Calculated properties

Crystal, Symmetry, Method, Volume [Å³ per atom]
Sn5InPt3, "Imm2, no. 44", BEEF-vdW, 23.8
Ba8Sb2Te2S3, "C2/m, no. 12", r2SCAN+rVV10, 40.7
Rh2TaB2, "P3121, no. 152", DFT-r2SCAN, 12.2
NaIn3P2Te2, P-4m2, DFT-r2SCAN, 31.4
Ga3In3As2Se6, "P2, no. 3", r2SCAN+rVV10, 26.8
SnMgRb2Se2S2, "P-421m, no. 113", r2SCAN+rVV10, 28.0
AgNpO4, R-3m, DFT-r2SCAN, 12.9
NaSbO3·H2O, "C2/m, no. 12", r2SCAN+rVV10, 10.9
Ga2TaSbO8, Pc, DFT-r2SCAN, 10.8
Fe3Ni3In2N2, R-3m, DFT-r2SCAN, 11.7
AlRuCoSi, "P21, no. 4", DFT-r2SCAN, 12.4
Zn6O5F2, "I-4m2, no. 119", DFT-r2SCAN, 12.0
tungsten sulfide selenide (WSeS), "Pnnm, no. 58", r2SCAN+rVV10, 19.4
Ba3GeS4, Pmn21, DFT-HSE06, 31.4
VW4Bi, P4/nmm, DFT-r2SCAN, 18.1
Zr10N11, "P-3m1, no. 164", DFT-r2SCAN, 12.2